Crystal & Symmetry & System & Functional & Remark & Result \\
\hline
dissociative electron capture by IrO to give Ir + O⁻ in the gas phase & - & - & r2SCAN-D4//ωB97X-D3(BJ) & not checked against measurements; includes a large, rough spin-orbit shift; a ground state's spin is unsure & E$_{th}$ (thermochemical, 0 K) 3.45 eV \\
In$_2$O$_3$(111) (bixbyite, clean surface) & - & C atom (in C2H3O2; bonded to 2 O and C) of reacted acetic acid (split into C2H3O2 (on In) and H (on O)), surface coverage 0.56 nm⁻² & r2SCAN ΔSCF on r2SCAN+rVV10 geometries & not checked against measurements; other products may be lower & C 1s BE shift due to initial-state effects (ref. C bound to 2 O and C in AcOH vapour) 0.68 eV \\
yttrium-substituted HfO$_2$ in the ferroelectric o-phase (Pca21) with a cation doping level of 12.5%, a compensating vacancy concentration of 3.12% of O sites and sequential dopant filling of adjacent (001) cation layers & - & cell and ions relaxed to zero stress, Hf$_{28}$Y$_4$O$_{62}$ cell, single-domain state, 1 along the long axis, 3 along P measured from the fluorite phase & GGA-PBEsol & not checked against measurements; a more distorted form of the stress-free polar phase is lower & stiffness coefficient C44 80 GPa; stiffness coefficient C55 77 GPa; stiffness coefficient C66 105 GPa \\
m-HfO$_2$ (211) twin boundary & - & - & GGA-PBEsol & not checked against measurements; may depend on the cell's size & E$_{GB}$ 1.551 J/m² \\
pair of neutral P and Os atoms in vacuum & - & state: lowest found, energy reference: free atoms & scalar-relativistic r2SCAN & not checked against measurements & V(r = 0.6 Å) 877.8 eV; V(r = 0.7 Å) 517.8 eV; V(r = 0.8 Å) 316.4 eV \\
hydrogen transfer from adsorbed C$_2$H$_6$ to the N-terminated ε-TaN(10$\bar{1}$1) surface to form adsorbed C$_2$H$_5$ & - & - & RPBE//rev-vdW-DF2 & not checked against measurements & reaction energy with each species adsorbed separately -0.57 eV \\
single selenium atom on an unsupported h-BN monolayer missing one boron atom & - & permeation TS & r2SCAN+rVV10 & - & perpendicular distance to the sheet mid-plane 0.07 Å; Bader effective charge of Se 0.82 e; magnetic moment in the PAW sphere of Se 0.07 μB; minimum Se(guest)–N(sheet) distance 1.80 Å; largest sheet-atom displacement 1.39 Å; strain energy of the sheet 1.46 eV \\
2H-AlN & - & Va$_{\mathrm{N}}$-H$_{\mathrm{i}}$ complex, net charge -2 e & r²SCAN & the vacancy's electrons may be shared out unevenly & Bader charge of one N atom 3.4 Å from the defect center (lower value of the 2 types at that distance) -2.45 e; partial charge q from Bader analysis of one N atom 3.4 Å away from the defect center, the higher in signed value of 2 types there -2.39 e; avg. Bader charge (2 Al sites, 3.5 Å from defect center) 2.40 e; Q_N (Bader, single atom at r = 3.6 Å from the defect centre) -2.43 e; Q_N (Bader, single atom at r = 3.8 Å from the defect centre) -2.40 e; Q_N (Bader, single atom at r = 3.9 Å from the defect centre) -2.41 e \\
the gas-phase silylation InCl3 + Si2H6 → In(SiH3)Cl2 + SiH3Cl & - & - & CCSD(T)//ωB97X-D3(BJ) & not checked against measurements; its basis overbinds saddles with such heavy atoms, so the barrier is probably too low & enthalpy of the singlet transition state relative to the separated reactants at 298 K 108.5 kJ mol⁻¹ \\
polar orthorhombic Hf$_{0.5}$Zr$_{0.5}$O$_2$ with Ge substituting for 6.25% of the cations & - & ε$_{xx}$ = ε$_{yy}$ = +1% referred to the polar phase's (111) plane, this phase's own lowest-energy orientation, one SQS realization, Hf$_{15}$Zr$_{15}$Ge$_2$O$_{64}$ & HSE06 on r2SCAN+rVV10 geometries & not checked against measurements & energy referenced to the polar Pca21 film 0.0 meV per formula unit \\
β-Si$_3$N$_4$(0001) with 6.0 NH$_2$/nm² and 6.0 NH/nm² & - & band of the antisymmetric N-H stretch of weakly hydrogen-bonded NH2 bonded to Si (4 modes per cell) at the reacting site before the step N-H* + SiMe3(NMe2) → N-SiMe2(NMe2)* + CH4, 1.5 nm² per periodic cell & r2SCAN+rVV10 & such values missed their lab check in r2SCAN+rVV10 & intensity-weighted mean harmonic frequency 3600 cm^-1; ν̃_harm with H replaced by ²H 2654 cm^-1 \\
polar orthorhombic HfO$_2$ with Zr substituting for 75% of the cations & - & stress-free, single Zr$_{24}$Hf$_8$O$_{64}$ special quasirandom structure, collective polarization reversal through the Pbcm intermediate with oxygen crossing the cation planes & r2SCAN+rVV10 & not checked against measurements & switching barrier E$_b$ 138.3 meV per formula unit; energy of the switched state relative to the initial state, with the dopant sites unchanged 0.0 meV per formula unit; P$_s$ along c (ΔP/2) 66.9 μC cm⁻² \\
reaction Mo((CH3)3CN)2(N(CH3)2)2* → Mo((CH3)3CN)2(CH3NCH2)(N(CH3)2)* + H* on Mo(110) precovered with 4.6 O per nm² & - & slab cell with a surface area of 1.75 nm² & harmonic transition-state theory on RPBE//rev-vdW-DF2 & may be too fast, as any rise to the separated fragments isn't counted; the reactant is unbound in this method, so this means little & log10(k$_1$/s⁻¹), forward step, T = 200 °C 8.8; log10(k$_1$/s⁻¹), forward step, T = 300 °C 9.5; log10(k$_1$/s⁻¹), forward step, T = 400 °C 10.0 \\
dissociative attachment of a free electron to TaF$_2$Cl$_3$ (gas phase, products TaFCl$_3$⁻ and F) & - & - & r2SCAN-D4//ωB97X-D3(BJ) & not checked against measurements & E$_{th}$ (thermochemical, 0 K) 3.97 eV \\
a-In–Ga–Zn–O with cation ratio In:Ga:Zn = 1:1:4 & - & O atom (bonded to 4 Zn; 3.90 Å from the defect) at interstitial H (charge +1; as a hydroxyl; nearest metals Zn at 2.4 Å, Zn at 2.4 Å, Zn at 2.5 Å, Zn at 2.7 Å and Zn at 2.8 Å) & r²SCAN & such values missed their lab check; a learned potential made the glass & ¹⁷O quadrupolar coupling constant C_Q 2.83 MHz; electric-field-gradient (EFG) asymmetry η 0.68 \\
the reaction CHCHCHCHCCHC* → CCHCHCHCCHC* + H* on Rh(111) & - & - & rev-vdW-DF2 & this method missed its lab check & activation energy (E$_a$) relative to the adsorbed reactant state 0.43 eV \\
amorphous In-Zn mixed oxide with a molar In-to-Zn ratio of 1:2 & - & nearest metal to an H on metal at interstitial H (charge -1) & LAK ΔSCF on r2SCAN geometries & not checked against measurements; a learned potential made the glass; without the cell's charged background, about 0.2 eV higher per unit of positive charge; some sites may ionize in a larger cell; some sites aren't minima in HSE06; some sites include a lasting rearrangement of the glass; most sites probably have a lower form & avg. ΔBE(Zn 2p) (7 Zn sites, vs. mean Zn BE of the defect-free film) 0.03 eV; minimum Zn 2p core-level shift (CLS) across 7 Zn sites, referenced to the mean Zn binding energy in the defect-free film -0.43 eV; Zn 2p BE shift vs. the defect-free film's Zn mean (highest of 7 sites occupied by Zn) 0.27 eV \\
gaseous ZrCl4(PH3)⁺ & - & doublet, cation of: tetrachloro(phosphine)zirconium & ωB97X-D3(BJ) & - & Zr Hirshfeld charge 0.65 e; minimum Hirshfeld charge on a single Cl atom -0.08 e; maximum Hirshfeld atomic charge q$_{max}$(Cl) -0.03 e; Hirshfeld charge on PH3 0.61 e; Hirshfeld spin density on Zr 0.02; lowest Hirshfeld spin population (N$_α$ − N$_β$) on one Cl atom 0.00 \\
interstitial H in amorphous In-Ga-Zn oxide (In:Ga:Zn = 1:3:6) & - & 154-atom sample no. 7 & DD-PBE0 + transition-state theory with r2SCAN prefactors & a learned potential made the glass; the activation energy is too high, to judge by measurements & log10 of the defect diffusion coefficient in cm²/s for charge state +1 at 100 °C -16.8; log10 of the defect diffusion coefficient in cm²/s for charge state +1 at 200 °C -13.6; log10 of the defect diffusion coefficient in cm²/s for charge state +1 at 300 °C -11.4; log10 of the defect diffusion coefficient in cm²/s for charge state +1 at 400 °C -9.9 \\
SnO$_2$ (tetragonal, P42/mnm) with 2.08% Cl occupancy of the O site (1.1×10²¹ cm⁻³) & - & periodic array of neutral dopants, at the undoped r2SCAN lattice, site symmetry mm2 & r²SCAN & not checked against measurements; another form is close in energy, and other methods may prefer it & mean Cl nearest-neighbour bond length 2.378 Å; smallest interatomic separation between Cl and its nearest neighbors (NN) 2.338 Å; maximum nearest-neighbor (NN) distance d$_{max}$ of Cl 2.398 Å; deviation of the chlorine position from the ideal site 0.08 Å; ⟨d$_{NN}$⟩ of the replaced atom in the pure host 2.064 Å; mean linear strain ε$_{lin}$ if the fixed-cell constraint were released 0.740 % \\
a-Ga$_2$O$_3$ & - & O atom (neighbours Ga at 1.82 Å (which has 4 O), Ga at 1.86 Å (5 O), Ga at 2.29 Å (5 O); 2.46 Å from the defect) at an O vacancy (charge +1; the missing O was bonded to 3 Ga; nearest metals Ga at 1.7 Å, Ga at 2.0 Å, Ga at 2.8 Å, Ga at 3.1 Å and Ga at 3.4 Å) & r²SCAN & a learned potential made the glass; it may ionize in a larger cell; this form is never the stable one in HSE06 & N$_s$↑ − N$_s$↓ in the atom's PAW sphere 0.008 electrons; p contribution to the atom's net spin in its projector augmented-wave (PAW) sphere 0.037 electrons \\
aqueous B(OH)$_2$-OSi(OH)$_3$ + H2O reaction (B-O cleavage, borosilicate glass cluster model) & - & +3 explicit H2O, pure H2O, associative & ωB97M-V/SMD//B3LYP-D4 & this method missed its lab check & free energy of the product complex with respect to the isolated reactants at 25 °C 14.0 kJ mol⁻¹ \\
the gas-phase dissociation Mo(OEt) → Mo + OEt & - & - & ωB97M-V//ωB97X-D3(BJ) & not checked against measurements; a structure keeps a stray imaginary mode & bond strength (BDE, 0 K) 2.99 eV \\
tetragonal Al$_{4}$Ca & I4/mmm, #139 & off-center Cl on the Al site, crystallographic position 4d, occupied by Al in the ideal crystal & LAK + defect scattering theory & not checked against measurements & direction-averaged residual resistivity per atomic percent in the dilute limit 45.2 μΩ cm per at.% \\
a-In–Ga–Zn–O with cation ratio In:Ga:Zn = 3:1:1 & - & O atom (bonded to 2 In, 1 Ga and 1 Zn; 2.96 Å from the defect) at an O vacancy holding one H (charge -1; as H on metal; the missing O was bonded to 2 In and 1 Zn; nearest metals Ga at 1.1 Å, Zn at 1.8 Å, Zn at 2.0 Å, In at 3.3 Å and Zn at 3.4 Å) & LAK on r2SCAN geometries & such values missed their lab check; a learned potential made the glass; it may ionize in a larger cell; metals trap two of the electrons, and in HSE06 such forms are almost never as stable as charge +1 & ¹⁷O quadrupolar coupling constant C_Q -3.01 MHz \\
gaseous GeMe2Cl & - & name: chlorodimethylgermanium & binary-encounter-Bethe (BEB) theory on Hartree-Fock orbitals with an ωB97M-V threshold & not checked against measurements & total ionisation cross section σ$_{ion}$ for 50 eV electrons 12.0 Å²; total ionisation cross section σ$_{ion}$ for 70 eV electrons 12.5 Å²; total ionisation cross section σ$_{ion}$ for 100 eV electrons 11.9 Å²; total ionisation cross section σ$_{ion}$ for 200 eV electrons 9.10 Å²; total ionisation cross section σ$_{ion}$ for 500 eV electrons 5.19 Å²; total ionisation cross section σ$_{ion}$ for 1000 eV electrons 3.10 Å² \\
CH$_3$NHCCH$_2$ on Ni(111) & - & - & rev-vdW-DF2 & - & sum of net atomic Bader charges over the adsorbate -0.26 e; ΔWF on adsorption, 0.85 nm² per adsorbate -1.17 eV; highest harmonic vibrational frequency of the adsorbate 3350 cm^-1 \\
a-Al$_2$O$_3$ (7.2 OH/nm²) & - & tetrakis(dimethylamido)hafnium adsorbed on a full inhibitor layer of ethanol (bound by EtOH + OH* → C2H5O* + H2O; 5.4 per nm²), less one molecule per cell,, in-plane cell area 1.11 nm² & transition-state theory on optB88-vdW//r2SCAN+rVV10 & not checked against measurements; one patch of a glass that a learned potential made; the slab has a lower form; with estimated vibrations & Arrhenius E$_{des}$ for intact molecular desorption at 250 °C 1.08 eV; log10 of the rate constant for non-dissociative desorption in s⁻¹ at 150 °C 6.2; log10 of the rate constant for non-dissociative desorption in s⁻¹ at 250 °C 8.7; log10 of the rate constant for non-dissociative desorption in s⁻¹ at 350 °C 10.4 \\
a-In–Ga–Zn–O with cation ratio In:Ga:Zn = 2:1:1 & - & O atom (bonded to 2 In and 2 Zn; 2.51 Å from the defect) at interstitial H (charge -1; as H on metal; nearest metals In at 1.8 Å, In at 2.3 Å, Zn at 2.4 Å, Zn at 3.0 Å and Zn at 3.1 Å) & r²SCAN & such values missed their lab check; a learned potential made the glass; usually not the lowest form at this charge & ¹⁷O quadrupolar coupling constant C_Q -1.51 MHz; electric-field-gradient (EFG) asymmetry η 0.83 \\
SiCl2SiCl3 adsorbed on Si-terminated Mo3Si(110) & - & - & rev-vdW-DF2 & - & nearest surface Mo distance from adsorbate Si 2.48 Å; minimum Si-Si bond length between adsorbate and surface 2.91 Å; nearest surface Mo distance from adsorbate Cl 2.61 Å; length of the longest Cl-Si bond within the adsorbed species 2.25 Å; adsorbate Si–Si bond length 2.40 Å \\
a-In–Ga–Zn–O with cation ratio In:Ga:Zn = 4:2:3 & - & O atom (bonded to 1 In, 1 Ga and 2 Zn at 1.84 to 2.27 Å), defect-free, melt-quenched sample 5 & LAK on r2SCAN geometries & such values missed their lab check; a learned potential made the glass & ¹⁷O quadrupolar coupling constant C_Q -4.39 MHz \\
ZB GaAs & - & N$_{\mathrm{As}}$-Va$_{\mathrm{Ga}}$ complex, charge -1, spin 1, about Cs symmetry, nucleus: As with 4 Ga at 2.45 to 2.49 Å, 4.09 Å from the atom with the most spin, mean of 2 alike & r2SCAN on HSE06 geometries & the isotropic part lacks core polarization; in a test radical the isotropic part was over 25% off the all-electron value & isotropic part of the ⁷⁵As hyperfine interaction 16.6 MHz; axial component T of the As-75 hyperfine tensor (A∥ = a$_{iso}$ + 2T) 8.11 MHz \\